First-principles data

W₄MoN₅ [No. 187], -1.5% biaxial strain in the (11-20) plane / PET-OMat-S (machine-learned potential) / V/N 10 A^3/atom
HfZrAg₈ [No. 12] / EV93 / computed VBM–CBM gap 0.0 eV